{"formula": "a-SiO₂ (4.1 OH/nm²)", "case": "reaction O-H* + Ta(NtBu)(NMe2)3 → O-Ta(NtBu)(NMe2)2* + HNMe2 (Ta(NtBu)(NMe2)3 = (tert-butylimido)tris(dimethylamido)tantalum), surface cell area 1.45 nm², p = 10 Pa", "xc": "transition-state theory on optB88-vdW//r²SCAN+rVV10", "remark": "r2SCAN+rVV10 missed its lab check on sticking probabilities; a lower path may exist; one patch of a glass that a learned potential made; the saddle may be that of another motion; the slab has a lower form", "Arrhenius activation energy of the reaction from the adsorbed state at 250 °C [eV]": 0.20, "base-10 logarithm of the unimolecular rate constant from the adsorbed state in s⁻¹ at 250 °C": 10.2, "log10(k_−1/s⁻¹) for the reverse step at 250 °C": 6.5, "log10 of the fraction of impinging molecules that react at 250 °C": 0.0}
{"formula": "gas-phase reaction ZnH(OMe) → ZnH2 + HCHO", "xc": "ωB97M(2)//PBE0-D3(BJ)", "remark": "not checked against measurements", "single-step enthalpy barrier at 298 K [kJ/mol]": 156.3}
{"formula": "amorphous InGaZnO4", "case": "Ga atom (bonded to 4 O and 1 H; to 4 O without the defect; 1.75 Å from the defect) at an O vacancy holding two H (charge 0; as two H on metals; the missing O was bonded to 2 Ga and 1 Zn; nearest metals Ga at 1.9 Å, Zn at 2.1 Å, Ga at 2.5 Å, Ga at 3.1 Å and Zn at 3.4 Å)", "xc": "LAK on r²SCAN geometries", "remark": "such values missed their lab check; a learned potential made the glass; the sign means little, as η is near 1", "gallium-71 quadrupolar coupling C_Q [MHz]": 17.7}
{"formula": "a-Al₂O₃ (7.2 OH/nm²)", "case": "reaction [C5H7O2]* + AlMe2(OiPr) → Me* + [C5H7O2]AlMe(OiPr)* (AlMe2(OiPr) = isopropoxodimethylaluminium) at a full inhibitor layer of acetylacetone (enol) (bound by Hacac + OH* → C5H7O2* + H2O; 3.6 per nm²), less one molecule per cell,, 1.11 nm² periodic slab model", "xc": "rev-vdW-DF2//r²SCAN+rVV10", "remark": "not checked against measurements; a higher saddle may lie on the way; one patch of a glass that a learned potential made; the slab has a lower form", "E_TS − E(separated reactants) [eV]": 0.16, "reaction barrier from the adsorbed state [eV]": 1.26}
{"formula": "amorphous Ga-Zn oxide (Ga:Zn = 1:1)", "case": "O atom (bonded to 2 Ga and 2 Zn; to 2 Ga and 1 Zn without the defect; 3.07 Å from the defect) at an O vacancy (charge +2; the missing O was bonded to 2 Ga and 1 Zn; nearest metals Ga at 1.9 Å, Ga at 2.0 Å, Zn at 2.2 Å, Zn at 3.1 Å and Ga at 3.2 Å)", "xc": "r²SCAN", "remark": "such values missed their lab check; a learned potential made the glass", "¹⁷O quadrupole coupling C_Q (eQV_zz/h) [MHz]": 3.06, "electric field gradient asymmetry parameter": 0.73}
{"formula": "Nb2PdS6", "sg": "C2/m", "case": "r2SCAN structure, axes b < c < a", "xc": "LAK", "remark": "without dispersion, so weakly bound layers or chains may lie too far apart; its Fermi surface is small, so slight doping could change this greatly; it has a gap, or nearly one, in some functional, so may be no metal", "ρ_0λ from the directionally averaged conductivity in the constant-mean-free-path approximation [×10⁻¹⁶ Ω m²]": 238}
{"formula": "Ru(chd)(CO)3 adsorbed on Ru(0001) precovered with 10.1 H per nm²", "case": "1.59 nm² cell, chd: 1,3-cyclohexadiene", "xc": "r²SCAN+rVV10//rev-vdW-DF2", "remark": "the same calculation in rev-vdW-DF2 missed its lab check on clean surfaces; the search may have missed a lower arrangement of the layer", "adsorption energy E_ads (negative = bound) [eV]": -3.73, "change in E_ads with respect to the pristine surface (positive = less strongly bound) [eV]": 0.66}
{"formula": "AlN(0001), with NH2 on three in four of the top Al atoms and NH3 on the rest", "case": "reaction N-H* + Ru(cymene)(chd) → N-Ru(cymene)(chd·H)* (Ru(cymene)(chd) = (1,3-cyclohexadiene)(p-cymene)ruthenium), 1.00 nm² cell", "xc": "HSE06-D3(BJ)//r²SCAN+rVV10", "remark": "not checked against measurements; includes a surface proton's move; the polar slab has an unscreened field", "ΔE_rxn (separated reactants → adsorbed products, surface annealed) [eV]": 0.48}
{"formula": "diamond cubic Si", "sg": "Fd-3m", "case": "C on Si's site next to a vacancy of Si, charge -1, spin 1/2, about Cs symmetry, nucleus: Si with 4 Si at 2.35 to 2.36 Å, 3.81 Å from the atom with the most spin, mean of 2 alike", "xc": "r²SCAN on HSE06 geometries", "N↑ − N↓ in the atom's Voronoi cell [electrons]": 0.038}
{"formula": "amorphous Mo72N18O10", "case": "melt-quenched", "xc": "GGA-PBEsol", "remark": "a learned potential made the glass", "typical O–O NN distance [angstrom]": 2.65, "representative nearest-N distance for O atoms [angstrom]": 2.76, "representative nearest-Mo distance for O atoms [angstrom]": 2.03, "typical N–N NN distance [angstrom]": 3.03, "representative nearest-Mo distance for N atoms [angstrom]": 2.03, "typical Mo–Mo NN distance [angstrom]": 2.58}
{"formula": "atomic F adsorbed on Mo(111)", "xc": "detailed balance with unit sticking on rev-vdW-DF2", "remark": "this method missed its lab check on binding energies", "base-10 logarithm of the desorption rate constant in s⁻¹ at 200 °C": -42.5, "base-10 logarithm of the desorption rate constant in s⁻¹ at 300 °C": -32.6, "base-10 logarithm of the desorption rate constant in s⁻¹ at 400 °C": -25.7}
{"formula": "gaseous SnCl2(NH2)", "case": "name: amidodichlorotin", "xc": "ωB97X-D3(BJ)", "Hirshfeld atomic charge of Sn [e]": 0.49, "Hirshfeld charge on each Cl atom [e]": -0.21, "Hirshfeld charge on the NH2 ligand [e]": -0.08, "Hirshfeld spin on Sn": 0.53, "Hirshfeld atomic spin population of each Cl": 0.12, "Hirshfeld spin population of the amido group": 0.23}
{"formula": "fcc Cu(100) roughened by a two-layer-high mound of about one monolayer of its own atoms", "case": "102 Å² surface cell", "xc": "r²SCAN + Boltzmann transport", "remark": "this method missed its lab check", "diffuse scattering fraction 1 - p (0 for specular scattering)": 0.756, "dρ/d(1/t) per surface in the thick-film limit [μΩ cm nm]": 8.63}
{"formula": "gaseous TaCl5(CO)", "case": "name: carbonylpentachlorotantalum", "xc": "ωB97X-D3(BJ)", "Hirshfeld atomic charge of Ta [e]": 0.54, "Hirshfeld q_min(Cl) [e]": -0.15, "highest Hirshfeld charge on any Cl atom [e]": -0.08, "Hirshfeld (stockholder) charge of bound CO [e]": 0.15}
{"formula": "a-HfO₂ (6.7 OH/nm²)", "case": "reaction [C6H6N]* + HfI4 → I* + [C6H6N]HfI3 at a full inhibitor layer of aniline (bound by aniline + OH* → C6H6N* + H2O; 4.2 per nm²), 1.19 nm² periodic slab model", "xc": "HSE06-D3(BJ)//r²SCAN+rVV10", "remark": "not checked against measurements; one patch of a glass that a learned potential made", "energy of the adsorbed products relative to the separated reactants [eV]": -0.87, "ΔE_rxn (separated reactants → separated products) [eV]": 0.27}
{"formula": "product complex of the gas-phase protolysis Mo(CH2CHCH2)Cp(CO)2 + HI → MoCpI(CO)2 + CH3CHCH2", "case": "in the singlet electronic state", "xc": "PW6B95-D3(BJ)//ωB97X-D3(BJ)", "remark": "not checked against measurements", "H(298 K) − ΣH(free reactants, 298 K) [kJ/mol]": -93.3}
{"formula": "β-Si₃N₄(0001) surface with 6.0 NH₂/nm² and 6.0 NH/nm²", "case": "reaction N-H* + Hf(NEt2)4 → N-Hf(NEt2)3* + HNEt2 (first ligand exchange), 1.50 nm² simulation cell", "xc": "rev-vdW-DF2//r²SCAN+rVV10", "remark": "r2SCAN+rVV10 missed its lab check on barriers", "energy barrier measured from the adsorbed state [eV]": 1.25, "saddle-point energy relative to the separated reactants [eV]": 0.46, "reverse barrier from the adsorbed products [eV]": 0.19}
{"formula": "a-In–Ga–Zn–O with cation ratio In:Ga:Zn = 4:2:3", "case": "O atom (bonded to 2 In and 2 Zn at 2.04 to 2.18 Å), pristine structure from quench run 5", "xc": "r²SCAN with semicore states", "remark": "such values missed their lab check; a learned potential made the glass", "¹⁷O quadrupole coupling C_Q (eQV_zz/h) [MHz]": 2.48}
{"formula": "AlSb", "case": "point defect O_Sb, off-centre O configuration with q = -1, phonon–electron scattering omitted", "xc": "PBEsol (partly with r²SCAN force constants) + T-matrix and Boltzmann transport", "remark": "the same calculation in r2SCAN missed its lab check on dopants that give free carriers; the defect's scattering is probably a little low; rough, as it's largely extrapolated to long waves", "300 K lattice thermal conductivity at a defect density of 1E21 cm-3 [W/(m·K)]": 3.69}
{"formula": "Cu2O(100) with 5.6 bridging OH per nm² (a model of copper's native oxide) versus amorphous SiO2 with 4.1 OH per nm²", "case": "initial uptake of tricarbonyl(trimethylenemethane)ruthenium after the inhibitor trimethoxy(propyl)silane (100 Pa; a layer with a one-molecule gap in each cell wherever it stays), precursor at 10 Pa", "xc": "transition-state theory on rev-vdW-DF2//r²SCAN+rVV10 (no better than guessing on published processes)", "remark": "this method missed its lab check on sticking probabilities; first steps on ideal surfaces, not a film's selectivity; one patch of a glass that a learned potential made; the limits are for a further step that takes 1 s or no time; the reference surface relaxed to a lower form; the slab has a lower form; this approach missed its lab check on selectivity; uptake on oxidised Cu may be too low", "log₁₀ of uptake rate on oxidized Cu over SiO₂ (lower limit, 150 °C)": -7.6, "log₁₀ of uptake rate on oxidized Cu over SiO₂ (lower limit, 250 °C)": -7.0, "log₁₀ of uptake rate on oxidized Cu over SiO₂ (lower limit, 350 °C)": -5.8, "log10(r_ox-Cu/r_SiO₂) upper bound (150 °C)": -1.4, "log10(r_ox-Cu/r_SiO₂) upper bound (250 °C)": 1.2, "log10(r_ox-Cu/r_SiO₂) upper bound (350 °C)": 3.2}
{"formula": "clean (001) face of TiSi₂ in the C54 structure", "case": "surface Ti atom (bonded to 8 Si, and to Br of the adsorbate; 0.1 Å above the adsorbate-free surface's top heavy atom) beside reacted HBr (split into Br (on Ti) and H (on Si and Ti)), adsorbed at an areal density of 0.64/nm²", "xc": "r²SCAN on r²SCAN+rVV10 geometries", "remark": "the thin slab distorts; the surface is metastable, as it has a lower form; other products may be lower", "ground-state Bader charge of Ti [e]": 1.35, "Ti Bader charge (core-hole state, incl. hole charge) [e]": 0.94}